Calculated properties

| Crystal | Space group | System | Theory | Remark | Harmonic ν̃(³⁷Cl) − ν̃(³⁵Cl) with one Cl 2.06 Å from the defect's H substituted [1/cm] |
|---|---|---|---|---|---|
| 2H-WS2 | P63/mmc | Cl on S's site next to interstitial H, 2H polytype, at the measured lattice, charge -1, Cs symmetry, local vibrational mode: the 5th highest of 5, mostly of atoms other than the defect's H, in a phonon gap | DFT (r2SCAN) | its lab check passed, but had no case like this | -5.1 |